Computed values

Compound & Space group & Functional & Theoretical band gap [eV] \\
\hline
SrO$_2$·8H$_2$O & P2/c & DFT (r2SCAN) & 4.37 \\